Simulation summary

r2SCAN+rVV10 run on amorphous SiO2 with 4.1 × 10¹⁴ F atoms/cm², etch step (*O)3SiF + HCl(g) → (*O)2SiClF + *OH (HCl breaking the Si-O back bond), 1.45 nm² slab cell, reaction at the Si with starting bonds of 1.56 Å to F and 1.61, 1.62 and 1.64 Å to O, of which the 1.64 Å one is cleaved (remark: one patch of a glass that a learned potential made; one site of one small amorphous model; the surface is metastable, as it has a lower form; charges from the smooth valence density) finished: total Bader charge Q of the gas-derived atoms in the TS structure = -0.03 e, summed Bader partial charge of the atoms supplied by the gas (after reaction, before product desorption) = -0.07 e
r2SCAN+rVV10 run on pristine GaP(110), reaction GeH4(g) → GeH3* + H* (dissociative adsorption; GeH3 goes to the Ga atom and H to the P atom) at two bonded surface atoms (bare Ga and bare P), 1.25 nm² supercell (remark: charges from the smooth valence density) finished: Bader net charge of the atoms supplied by the gas, at the transition state = -0.13 e, total Bader charge of the incoming gas-phase atoms with the products adsorbed = -0.51 e